DFT (r2SCAN) run on CdGeCl6, two-dimensional (2D) nanosheet (remark: doubtful) finished: hole mass (harmonic mean over directions) = 2.444 m_e